GGA-PBEsol run on PbPr2Sc2O7 (I4/mmm), external pressure of 6 GPa finished: mean atomic volume = 13.2 Å3/atom
HSE run on Pb2HgS2Cl2 (C2/m), under biaxial strain of +3% in the (001) plane finished: cell length a = 14.68 Å, lattice parameter b = 4.404 Å, unit-cell edge length c = 9.309 Å, density = 5.229 g/cm³, mean nearest-neighbour distance = 2.626 Å, shortest Cl–X distance (X in the first shell) = 2.939 Å
AM05 run on Heusler Co2MnGa (Fm-3m) finished: DOS within ~0.2 eV of E_F = 0.566 states/eV per atom, average Fermi velocity = 1.874 10⁵ m/s, spin polarization near the Fermi level = 73.86 %, maximum local spin moment = 2.661 μ_B [experiment: ordered moment 3 μB (L21, for Mn)]
HSE run on La3YIn4 (P4/mmm), +4.5% [100] uniaxial strain finished: DOS within ~0.2 eV of E_F = 0.351 states/eV per atom
WC run on Cs2AgRhCl6 (Fm-3m) finished: strong optical absorption onset E_onset at 10 μm⁻¹ = 1.911 eV, reflectance R at λ = 589 nm = 39.96 %, optical constant n at 589 nm = 3.615, imaginary refractive index (589 nm) = 1.669, optical constant n at 193 nm = 2.030, imaginary refractive index (193 nm) = 0.175
DSH run on C23H12F3NO6Se4 (P-1), at the lattice parameters of C23H12F3NO6S4 finished: calculated minimum direct band gap = 2.775 eV
GGA-PBEsol run on TaNb2Si6 (C222) finished: mean atomic volume = 14.4 Å3/atom
PET-MAD-S 1.6+D3(BJ) (machine-learned potential) run on InGeTe3 (R-3), under biaxial strain of -1.5% in the (0001) plane finished: E_strained − E_unstrained = 3.789 meV atom⁻¹, average in-plane stress (σ_xx + σ_yy)/2 (tensile > 0) = -1.332 GPa